Computed values

formula  symmetry  system  theory  remark  result
amorphous mixed oxide of indium, gallium and zinc in the atomic proportions 2:3:1  -  In atom (bonded to 6 O at 2.07 to 2.43 Å), sample 6, generated by quenching, no defect introduced  LAK on r2SCAN geometries  such values missed their lab check, which had only other elements; a learned potential made the glass  ¹¹⁵In NMR quadrupolar coupling parameter C_Q -303 MHz
rhombohedral LaAlO3  R-3c  interstitial Ru, in the lowest form on its migration path  hybrid DFT (HSE06)  rough, as the host's stress is far from linear; a rival form or path lies close; depends on the cell's size; not checked against measurements  relaxation volume of the defect with charge +1, electron chemical potential at the VBM 20.5 Å3; relaxation volume for q = +1, EF at the CBM 19.1 Å3
gaseous SiH3(NsBu2)  -  name: (di-sec-butylamino)silane (DSBAS)  CCSD(T)//ωB97X-D3(BJ)  not checked against measurements  VIE 8.04 eV
α-cristobalite SiO2(101) surface with a single-silanol density of 4.9 nm⁻²  -  reaction O-SnMe(NMe2)2* + O3 → O-Sn(NMe2)2(OOOMe)* (oxidant's insertion; following O-H* + SnMe(NMe2)3 → O-SnMe(NMe2)2* + HNMe2; the grafted Sn is bonded to one O of the surface), in-plane supercell area 1.63 nm²  rev-vdW-DF2//r2SCAN+rVV10  not checked against measurements; a spin crossing wasn't calculated; a structure isn't fully relaxed; its electronic state is in doubt; one determinant describes ozone poorly  energy of the transition state above the separated reactants 0.07 eV; reverse activation energy 2.22 eV
transition state for gas-phase abstraction from B(CH3)3 by atomic chlorine to give B(CH2)(CH3)2 and HCl  -  along the doublet reaction coordinate  ωB97X-D3(BJ)  -  length of the breaking C–H bond 1.31 Å; Mayer bond index of the breaking C···H bond 0.50; incipient Cl–H bond distance 1.53 Å; Mayer bond order of the developing chlorine–hydrogen bond 0.50
Mo(110) (clean)  -  band of the antisymmetric Mo-C stretch of C bonded to Co, three Mo and O (the higher in wavenumber of 2 such; one mode per cell) at the reacting site after the step CoCp(CO)2 → Co(C5H5)(CO)* + CO*, 1.1 nm² per periodic cell  r2SCAN+rVV10  not checked against measurements; the product may have lower forms  absolute IR intensity A per cell (E-field perpendicular to the surface) 0.4 km/mol
(001) SnF4 surface  -  reaction Sn* + 4 F* + CO(g) → Sn vacancy + SnF4(CO)(g) at a top Sn atom (originally bonded to 6 F), 1.65 nm² slab cell  RPBE//r2SCAN+rVV10  not checked against measurements  energy change of the overall reaction per etched atom 1.38 eV
As dangling bond backed by one each of As, Ga and In, with an Br atom added, near the interface of Al2O3 on As-terminated In0.5Ga0.5As(001)  -  0.9 Å deep in In0.5Ga0.5As, interface 1, top As-terminated In0.5Ga0.5As(001)/Al2O3 interface  HISS  one site in one model; the site was built around H, so may be tight; a lower structure may be missing; the passivant also bonds to other atoms; not checked against measurements  passivation reaction energy relative to Br2 molecules, with the Fermi level at In0.5Ga0.5As midgap (negative if exothermic) -0.95 eV; passivation reaction energy (negative if exothermic) from HBr, releasing 1/2 H2, Fermi level at mid-gap of In0.5Ga0.5As -0.39 eV
amorphous Ga-Zn-O with Ga:Zn = 1:1  -  O atom (neighbours Ga at 1.86 Å (which has 4 O), Ga at 1.89 Å (4 O), Zn at 1.96 Å (4 O); 3.16 Å from the defect) at an O vacancy (charge +2; the missing O was bonded to 2 Ga and 1 Zn; nearest metals Zn at 2.7 Å, Ga at 2.7 Å, Ga at 3.1 Å, Zn at 3.7 Å and Ga at 3.8 Å), smeared by 1 eV, energy axis anchored to the peak position measured for ZnO  LAK with a full core hole on r2SCAN geometries  not checked against measurements; a learned potential made the glass  oxygen K-edge photoabsorption cross section at peak 1 of 4 1.08 Mb; O K-edge absorption cross section at the 2nd of 4 peaks 1.01 Mb; oxygen K-edge X-ray absorption cross section at peak 3 of 4 0.46 Mb; absolute height of the 4th of 4 oxygen K-edge XAS peaks 0.41 Mb
Ir(111)-(2×2)-O (θ = 1/4, fcc sites)  -  C atom (in C3CoNO4; bonded to O and Co) of reacted Co(CO)3(NO) (split into C2CoNO3 (on Ir) and CO (on Ir and O)), coverage 0.98 × 10¹⁴ cm⁻²  PBEsol ΔSCF on r2SCAN+rVV10 geometries  its lab check passed, but had no case like this; other products may be lower  C 1s BE (vs. EF, one-point calibration to experiment) 286.09 eV
Ca on Ga's site with added H near the interface of Al2O3 on GaN(0001)  -  distance from interface 1 3.3 Å, within GaN, (0001) Ga-face in contact with Al2O3  hybrid DFT (HSE06)  one site in one model  net magnetic moment (spin only) in charge state +2 0.00 μ_B
indium gallium zinc oxide  R3m  Sb_Zn defect, ordered approximant, q = +2 defect with 1 unpaired e⁻, 1E20 defects/cc, 300 K, relaxation-time approx., free-carrier scattering not included  PBEsol (partly with r2SCAN force constants) + T-matrix and Boltzmann transport  the same calculation in r2SCAN missed its lab check on dopants that give free carriers; the defect's scattering is probably a little low; leaves out scattering by the defect's spin or reorientation; the real, disordered material conducts heat much less well  cut-off frequency below which phonon modes account for 50% of the lattice heat conduction 1.3 THz; phonon mean free path at 50% cumulative thermal conductivity 200 nm
bixbyite scandium oxide  -  N_O-Vac_O complex, lowest formation energy configuration for each q  DFT (r2SCAN)  the supercell may bias an open shell's anisotropy; not checked against measurements  algebraically smallest eigenvalue of Pij, the elastic dipole tensor, in the 0 charge state (positive if the crystal expands) 1.6 eV; P2 (q = 0), elastic dipole tensor eigenvalue with P1 ≤ P2 ≤ P3 (positive for expansion) 3.0 eV; highest principal component of the elastic dipole tensor, P_max (charge state 0, positive for expansion of the host) 4.8 eV
bare MgO(100)  -  band of the antisymmetric C-H stretch of CH3 bonded to Si (4 modes per cell) at the reacting site after the step SiMe3(NMe2) → SiMe3* + NMe2*, 1.4 nm² cell  r2SCAN+rVV10  such values missed their lab check in r2SCAN+rVV10; the product may have lower forms  harmonic freq. (intensity-weighted avg.) 3097 cm^-1; anharmonic wavenumber estimated from a Morse potential 2968 cm^-1; ω_harm (D in place of H) 2288 cm^-1
amorphous mixed oxide of indium, gallium and zinc in the atomic proportions 1:1:4  -  O atom (bonded to 1 In, 1 Ga and 2 Zn; 3.05 Å from the defect) at an O vacancy with one H 3.0 Å away (charge -1; as H on metal; the missing O was bonded to 1 In and 2 Zn; the metals nearest to the vacant site are In at 1.5 Å, Zn at 1.7 Å, Zn at 2.6 Å, Ga at 3.1 Å and Zn at 3.1 Å)  HSE06 on r2SCAN geometries  such values missed their lab check; a learned potential made the glass; metals trap two of the electrons, and in HSE06 such forms are almost never as stable as charge +1  ¹⁷O quadrupole coupling constant (C_Q) -2.18 MHz
single Mg adatom on fully H-passivated 4H-SiC(0001), one H on every outermost Si atom  -  -  transition-state theory on rev-vdW-DF2  the same calculation in r2SCAN+rVV10 missed its lab check on barriers; a barrier under about 0.01 eV isn't resolved; the prefactor is assumed, and may be tenfold off; only a scale, as the barrier is under 3 kT  hop frequency per pathway in the easiest direction at 25 °C 4.7e+12 s⁻¹; hop frequency per pathway in the easiest direction at 100 °C 6.3e+12 s⁻¹; hop frequency per pathway in the easiest direction at 250 °C 9.3e+12 s⁻¹; hop frequency per pathway in the easiest direction at 400 °C 1.2e+13 s⁻¹
uncovered (-111) face of HfO2 in the monoclinic phase  -  one impact of a neutral 25 eV O atom, incidence along the surface normal, lateral distance 0.80 Å to the O atom 1.2 Å below the top and 1.59 Å to the Hf atom 1.2 Å below the top, slab temperature 0 K, at peak projectile force  DFT (r2SCAN)  not checked against measurements; one trajectory, not a mean  potential energy referenced to the undisturbed surface and a distant projectile 7.55 eV
shorted FeCAP made of (001)-oriented Pca21 Hf0.5Zr0.5O2 and (111)-oriented, tantalum-terminated TaN electrodes  -  8 cation planes thick, ordered alloy, rock-salt TaN strained to fit the film, abrupt single-domain model, polarization counted from cubic fluorite, with 1/2 O added for each outermost cation at its top interface  PBEsol with a finer k-mesh on r2SCAN+rVV10 geometries  not checked against measurements; an electrode reconstructed  energy difference between the two polarisation directions (upward minus downward) 0.37 J/m²
sapphire (alumina)  -  N_O-Zn_Al complex, charge +1, spin 1/2, about C1 symmetry, nucleus: O with 4 Al at 1.85 to 2.01 Å, 2.59 Å from the atom with the most spin  r2SCAN on HSE06 geometries  this charge is never the stable one; in a test radical the isotropic part was over 25% off the all-electron value  ¹⁷O isotropic hyperfine coupling constant -18.0 MHz; axial component of the ¹⁷O hyperfine tensor, (A∥ − A_iso)/2 -8.90 MHz
diamond (carbon)  -  Cu_C defect, charge state 0, 3 unpaired spins  PBEsol (partly with r2SCAN force constants) + T-matrix  not checked against measurements; leaves out scattering by the defect's spin or reorientation; from a small supercell, whose images affect the defect strongly  lowest phonon resonance frequency (sharp or broad resonance) in the scattering phase shifts 7.1 THz
Si dangling bond back-bonded to three O atoms near the SiO2/Si(110) interface  -  4.3 Å into the amorphous SiO2 from interface 2, total charge 0, reaction: Si-H + HF → Si-F + H2  HISS  one path at one site in one model; not checked against measurements  reverse activation energy 2.78 eV
AlN(10-10), with one OH on each top Al and one H on each top N  -  C atom (bonded to 3 H and Al; one of 3 alike) of intact adsorbed AlMe3, coverage 1.08 per nm²  HSE06 ΔSCF on r2SCAN+rVV10 geometries  its lab check passed, but had no case like this; the surface is metastable, as it has a lower form  EB(C 1s) (adsorbate-free surface E_vac = 0, calibrated to one experimental line) 287.51 eV
otherwise hydrogen-covered GaN(0001) surface  -  reaction Zn(C2H5)2(g) + NH2* → NH(ZnC2H5)* + C2H6(g) (exchange with a surface group; the two bonds swap partners) at a surface Ga atom, θ_H = 0.75 ML, neighbouring Ga site occupied by H, cell area 1.05 nm²  ωB97M-V//r2SCAN+rVV10  not checked against measurements; the surface rearranged as it relaxed  precursor-state adsorption energy before reaction (negative = bound) -0.80 eV; energy of reaction between isolated reactants and isolated products -0.68 eV; energy of the adsorbed products relative to the separated reactants, before desorption -1.25 eV; desorption energy of the gaseous product 0.57 eV
bare Ge(100) p(2×2) surface with tilted dimers  -  surface Ge atom (bonded to 3 Ge, and to Ru of the adsorbate; 0.5 Å below the adsorbate-free surface's top heavy atom; one of 2 alike) beside intact adsorbed Ru(EtCp)2, coverage 0.78 × 10¹⁴ cm⁻²  r2SCAN+rVV10  partly dissociated, with a bond stretched by over 18%  smallest bonded Ge–Ge distance 2.50 Å; max. Ge-Ge bond distance 2.60 Å; d(Ge–Ru_ads) 2.59 Å
reaction Mo(N(CH3)2)4* → Mo(CH3NCH2)(N(CH3)2)3* + H* on Mo/Si-terminated tetragonal MoSi2(110)  -  -  harmonic transition-state theory on rev-vdW-DF2  this method missed its lab check on barriers  lg(k_fwd/s⁻¹) at 200 °C 8.0; lg(k_fwd/s⁻¹) at 300 °C 8.8; lg(k_fwd/s⁻¹) at 400 °C 9.5; lg(k_rev/s⁻¹) at 300 °C, site-normalised, unit coverages 6.9; log10 of the reactive sticking coefficient at 300 °C 0.0
the reaction CH3CH2I* → CH2CH2I* + H* on Ru(0001) precovered with 3.1 Me-amd per nm²  -  1.59 nm² cell, Me-amd: N,N'-dimethylacetamidinate  rev-vdW-DF2  this method missed its lab check on clean surfaces' barriers; only an estimate, as no saddle converged; a reactant or product has no intact minimum; the clean surface's cell may differ in width; the clean surface's value is doubtful; further bonds break past the saddle  ΔΔE_TS (covered − clean, each vs. gas phase) 1.47 eV
Zn substituting for Hf near the a-HfO2/a-InGa3Zn2O8 interface  -  1.3 Å deep in the a-HfO2 layer measured from interface 2, bonded to 6 O  hybrid DFT (HSE06)  one site in one model; a metastable level; involves a charge at which the stack's own anions bond to each other; not converged with the cell's size; a broken-symmetry spin state; this method missed its lab check  ε(+2/+1) − E_VBM, a-InGa3Zn2O8 2.64 eV; Ec − E(+2/+1), amorphous InGa3Zn2O8 0.22 eV; ε(+2/+1) − E_VBM, a-HfO2 2.56 eV; Ec − E(+2/+1), amorphous HfO2 2.99 eV
reaction Rh(EtCp)(CO)2* → Rh(CO)2* + (EtCp)* on Rh(111) precovered with 7.6 CO per nm²  -  slab cell with a surface area of 1.57 nm²  harmonic transition-state theory on r2SCAN+rVV10//rev-vdW-DF2  the same calculation in rev-vdW-DF2 missed its lab check on clean surfaces' barriers; the energy of spin polarization is rev-vdW-DF2's; any barrier to entering the layer is left out; only an estimate, as no saddle converged; the slab's lower magnetic state isn't used; may be too fast, as any rise to the separated fragments isn't counted  decadic logarithm of the reactive sticking coefficient at 300 °C in the absence of blocking by the layer -1.5
gallium antimonide  -  Cl_Sb defect, 1×10²⁰ cm⁻³ of defects in the +2 charge state, neglecting phonon-carrier scattering  r2SCAN + T-matrix and Boltzmann transport  this method missed its lab check on dopants that give free carriers; the defect's scattering is probably a little low; rough, as an atom is too loosely held to be harmonic  lattice thermal conductivity (LTC) at T = 200 K 11.4 W/m-K; lattice thermal conductivity (LTC) at T = 400 K 7.55 W/m-K; lattice thermal conductivity (LTC) at T = 600 K 5.71 W/m-K
H interstitial in 3:2:1 (In:Ga:Zn) amorphous In-Ga-Zn oxide  -  model 5 (174 atoms/cell)  HSE06 (relaxed in HSE06) + transition-state theory with r2SCAN prefactors  a learned potential made the glass; the activation energy is too high, to judge by measurements  common logarithm of the defect's diffusion coefficient in cm² s⁻¹, charge state +1, 100 °C -14.2; common logarithm of the defect's diffusion coefficient in cm² s⁻¹, charge state +1, 200 °C -11.7
amorphous mixed oxide of indium, gallium and zinc in the atomic proportions 1:3:2  -  Ga atom (bonded to 4 O; 3.88 Å from the defect) at an O vacancy (charge 0; the missing O was bonded to 1 In and 2 Ga; nearest metals Ga at 1.8 Å, In at 1.8 Å, Ga at 2.8 Å, Ga at 3.3 Å and Zn at 3.3 Å)  LAK on r2SCAN geometries  such values missed their lab check; a learned potential made the glass  ⁷¹Ga NMR quadrupolar coupling parameter C_Q 20.3 MHz
polar orthorhombic HfO2 (space group Pca2_1) with 3.12% of the cations replaced by Ca and 6.25% by Ta  -  zero stress, single Hf29Ta2CaO64 SQS, lowest-energy unconstrained switching path found, 32 f.u. reversed  DFT (LDA)  not checked against measurements  polarisation switching barrier 55.9 meV per formula unit